The etch step (*O)3Si(NH2) + H2O(g) → (*O)2Si(NH2)(OH) + *OH (H2O breaking the Si-O back bond) on α-cristobalite SiO2(101) with 4.9 NH2 per nm² (simulation box with 1.63 nm² in-plane area) was studied in transition-state theory on HSE06-D3(BJ)//r2SCAN+rVV10 with a CCSD(T) cluster correction (remark: r2SCAN+rVV10 missed its lab check on barriers; the surface is metastable, as it has a lower form), where its log₁₀[r(1 Torr, 25 °C)/s⁻¹] for reaction from the gas phase (r per free site) equals -21.7, its log₁₀[r(1 Torr, 250 °C)/s⁻¹] for reaction from the gas phase (r per free site) equals -11.6, its log₁₀[r(1 Torr, 600 °C)/s⁻¹] for reaction from the gas phase (r per free site) equals -6.2, its log10 of the rate constant in s⁻¹ for reaction from the adsorbed state at 25 °C equals -18.5, its log10 of the rate constant in s⁻¹ for reaction from the adsorbed state at 250 °C equals -5.7 and its log10 of the rate constant in s⁻¹ for reaction from the adsorbed state at 600 °C equals 1.1.